| compound | space group | system | functional | theoretical Eg^dir [eV] | lab value |
|---|---|---|---|---|---|
| Ga₃AsP₂O₁₂ | C2, #5 | +0.8% biaxial strain in the (001) plane | GLLB-SC | 6.930 | - |
| ReO3-type WO₃ | - | - | HSE06@PBE | 3.235 | WO3 (P21/c): smallest direct gap 3.5 eV (direct optical gap, photoelectrochemical) |